Computed values

Si diffusion along the Σ7 (321)[-111] symmetric tilt grain boundary in fcc Rh was studied in RPBE (remark: the same calculation in r2SCAN missed its lab check), where its sum of migration energy along [-111] and any defect formation energy equals 1.94 eV and its sum of migration energy along [1-45] and any defect formation energy equals 2.08 eV.